compound  space group  method  result
intermetallic CaAgAuAl2  Imm2, orthorhombic  r2SCAN  interband ε2 (3 eV) 7.9; interband ε2 (5 eV) 4.8
intermetallic Hf2CoIr  P4/mmm, tetragonal  r2SCAN  resistivity times mean free path along worst axis 53.4 ×10⁻¹⁶ Ω m²; spin polarisation of current 25 %
intermetallic MgZnGa6  P4/mmm, tetragonal  r2SCAN  reflectance (450 nm) 91 %; reflectance (550 nm) 91 %; reflectance (633 nm) 91 %; reflectance (650 nm) 91 %
cerium molybdenum aluminum carbide (Ce4Mo4Al7C3)  P-1, triclinic  r2SCAN  mean Bader basin volume (Ce) 20.7 Å³; mean Bader basin volume (Mo) 15.9 Å³; mean Bader basin volume (Al) 18.9 Å³; mean Bader basin volume (C) 10.6 Å³
ScPt2Si3  C2/m  r2SCAN  mean interband ε2 from 800 to 2500 nm 24
Li3VO4·8H2O  Pc  r²SCAN+rVV10 shifted to the HSE06 gap  onset of direct absorption at 1 per μm 5.72 eV; computed onset above band gap 0.01 eV; onset of direct absorption at 10 per μm 5.80 eV; direct absorption at 589 nm 0.00 per μm; efficiency of an ideal solar cell 0.5 μm thick by direct absorption 0.0 %
intermetallic Ag5Ga2  C2/c, monoclinic  r2SCAN  absorption of a small sphere in water (400 to 700 nm) 16 μm²/μm³; absorption of a small sphere in water (700 to 1350 nm) 2.6 μm²/μm³
lanthanum manganese oxide (La2MnO5)  P2_1/c, monoclinic  r²SCAN+U  electrons per atom (filled shells, La 5d) 1.1; band centre from the valence band top (filled shells, La 5d) -2.23 eV; electrons per atom (filled shells, La 4f) 0.2; band centre from the valence band top (filled shells, La 4f) -1.38 eV; electrons per atom (filled shells, Mn 3d) 4.8; band centre from the valence band top (filled shells, Mn 3d) -3.78 eV
Zr4BiSbAs2  P-6m2, hexagonal  r2SCAN  colour CIELAB (L*) 74; colour CIELAB (a*) 1; colour CIELAB (b*) -2; colour CIELAB (C*) 2
Ca2CoRh2Ir2B4  Fmmm, orthorhombic  r2SCAN  states at Fermi level with spin-orbit coupling 0.42 per eV per atom; cohesive energy with spin-orbit coupling 5.75 eV/atom
CsAuSnSe3  C2/m  r²SCAN+rVV10 shifted to the HSE06 gap  refractive index at 589 nm (at 18° from a) 2.49; refractive index at 589 nm (at 39° from c) 2.65; refractive index at 589 nm (along b) 3.00
zirconium titanium telluride (ZrTi2Te)  Cmcm, orthorhombic  r2SCAN  colour CIELAB (L*) 77; colour CIELAB (a*) 0.00; colour CIELAB (b*) 1; colour CIELAB (C*) 1